| formula | symmetry | case | theory | remark | substitution energy [eV] |
|---|---|---|---|---|---|
| rhombohedral SnSi3 | #160 | antimony dopant on a silicon site (next to 3 Si and 1 Sn), 1 in 21 | MACE-MPA-0 (machine-learned potential) | - | 0.21 |
| rhombohedral zinc sulfide (ZnS) | #160 | chlorine dopant on a sulfur site (site 1 of 3), 1 in 12 | revPBE | doubtful: it includes the strain energy of another functional's geometry | 1.75 |
| 1T-HfSe2 | P-3m1 | Lu substituting for Hf, 1 in 9 | PET-OMat-S+D3(BJ) (machine-learned potential) | - | -0.31 |
| hexagonal BaAl5O9 | #194 | sulfur dopant on an oxygen site (site 1 of 3), 1 in 18 | MACE-MPA-0 (machine-learned potential) | - | 2.70 |
| monoclinic GeSi2N4 | #6 | oxygen dopant on a nitrogen site (site 3 of 8), 1 in 16 | GGA-PBEsol | - | 0.04 |
| hexagonal WMoS2Te2 | #187 | phosphorus dopant on a tellurium site, 1 in 8 | rev-vdW-DF2 | - | 0.01 |
| hexagonal TiMoS4 | #187 | nitrogen dopant on a sulfur site (next to 3 Ti), 1 in 16 | PET-OMAD-S (machine-learned potential) | doubtful: it includes the strain energy of another functional's geometry | 0.70 |
| orthorhombic LiSrSb | #62 | silicon dopant on an antimony site, 1 in 8 | PBE+D3 | doubtful: it includes the strain energy of another functional's geometry | 2.35 |
| sinoite (disilicon dinitride oxide) | - | sulfur dopant on a nitrogen site, 1 in 12 | GGA-PBEsol | - | 4.86 |
| C11b NbSi2 | I4/mmm | Zr substituting for Nb, 1 in 9 | GGA-PBEsol | - | 0.49 |
| trigonal indium antimonide (InSb) | #156 | gallium dopant on an indium site, 1 in 18 | PET-OMat-S (machine-learned potential) | - | 0.03 |
| hexagonal rhodium monoboride | - | phosphorus dopant on a boron site, 1 in 16 | GGA-PBEsol | doubtful | 1.00 |
| A15 trivanadium silicide | #223 | iron dopant on a vanadium site, 1 in 24 | r²SCAN | - | 0.12 |
| Ba2Zr7O16 | R-3 | Ta substituting for Zr (6-fold site), 1 in 7 | SevenNet-l3i5 (machine-learned potential) | - | 1.69 |
| ScCo2Si2 | I4/mmm | Ni substituting for Co, 1 in 10 | GGA-PBE | doubtful: it includes the strain energy of another functional's geometry | 0.00 |
| orthorhombic titanium monosilicide (TiSi) | #65 | zirconium dopant on a titanium site, 1 in 16 | r²SCAN | - | 0.18 |